post-reaction complex of the ligand exchange Al(CH₃)₂Cl + AlH₃ → AlH(CH₃)Cl + AlH₂(CH₃) in the gas phase, spin singlet
functional: PBE0-D3(BJ)//ωB97X-D3(BJ)
remark: not checked against measurements
ΔH_298 with respect to the isolated reactants: -140.2 kJ mol⁻¹

reactant complex of the gas-phase ligand exchange Rh(cod)Cp + AlCl3 → Rh(cod)Cl + AlCpCl2, singlet; cod: 1,5-cyclooctadiene
functional: PW6B95-D3(BJ)//ωB97X-D3(BJ)
remark: not checked against measurements
ΔH_298 with respect to the isolated reactants: -83.2 kJ mol⁻¹

prereaction complex for gas-phase formation of In(CH₃O)F₂ and HF from InF₃ and CH₃OH by protonolysis, spin singlet
functional: PBE0-D3(BJ)//ωB97X-D3(BJ)
remark: not checked against measurements
ΔH_298 with respect to the isolated reactants: -102.6 kJ mol⁻¹

gas-phase pre-insertion complex of TaBr₅ and SiH₂ leading to Ta(SiH₂Br)Br₄, spin singlet
functional: ωB97M-V//ωB97X-D3(BJ)
remark: not checked against measurements
ΔH_298 with respect to the isolated reactants: -118.3 kJ mol⁻¹

intermediate of the gas-phase ligand exchange Cu(acac)2 + AlH3 → CuH(acac) + AlH2(acac), doublet, with both the old and the new bonds; acac: acetylacetonate
functional: PW6B95-D3(BJ)//ωB97X-D3(BJ)
remark: not checked against measurements
ΔH_298 with respect to the isolated reactants: -128.1 kJ mol⁻¹

reactant complex of the gas-phase reaction Al(CH3CH(CH3)O)(CH3)2 + cyclo[OSiH2OSiH2OSiH2OSiH2] → Al(OSiH2OSiH2OSiH2OSiH2CH3)(CH3CH(CH3)O)(CH3), singlet; second reactant: a molecular model of a siloxane ring of four Si; surface modeled: silica
functional: PW6B95-D3(BJ)//ωB97X-D3(BJ)
remark: not checked against measurements
ΔH_298 with respect to the isolated reactants: -101.0 kJ mol⁻¹

pre-reactive complex for the oxidative addition reaction CuI + NH₃ → CuH(NH₂)I in the gas phase, spin singlet
functional: r2SCAN-D4//ωB97X-D3(BJ)
remark: not checked against measurements
ΔH_298 with respect to the isolated reactants: -167.6 kJ mol⁻¹

reactant complex for HfCl₄ + SiH(OSiH₃)₃ → Hf(Si(OSiH₃)₃)Cl₃ + HCl in the gas phase, singlet; second reactant: a molecular model of a hydride; surface modeled: silica
functional: r2SCAN-D4//ωB97X-D3(BJ)
remark: not checked against measurements
ΔH_298 with respect to the isolated reactants: -60.3 kJ mol⁻¹